Co2FeGa [Fm-3m], (110) surface, slab: large / the study of adsorption in BEEF-vdW (on RPBE's structures) / BEEF-vdW ensemble spread of the H* binding energy: 0.08 eV / BEEF-vdW ensemble spread of the Cl* binding energy: 0.13 eV / BEEF-vdW ensemble uncertainty in the adsorption energy difference between H and Cl: 0.14 eV
ScMo2O6 [P21/c] / r²SCAN+rVV10 / volume per atom: 11.3 A^3/atom
CsNaSe [P4/nmm] / r²SCAN+rVV10 / ΔHf: -1.34 eV/atom
TiSnO4 [Cmmm] / r²SCAN+rVV10 / bulk modulus B: 226 GPa
RbGe3NbO9 [P-6c2], (21-30) surface / DFT-r2SCAN (remark: may be polar) / surface energy σ: 1.11 J/m^2
ZnAs(001) [Pbca] / DFT-r2SCAN / surface energy σ: 0.54 J/m^2
MoCoP2 [P63/mmc] / DFT-PBEsol / ΔHf: -0.74 eV/atom
TcIn32As7P24 [P1] / r²SCAN+rVV10 (remark: the magnetic order is undecided) / maximum local moment m_max: 1.67 μ_B / volume magnetization μ0M: 0.00 T / E(lowest non-FM order) − E(FM): -1 meV per magnetic atom